Computed values

Q: What does GGA-PBEsol give for the (001) surface of PaV2Si2C (P4/mmm)?
A: The workfunction is 3.16 eV.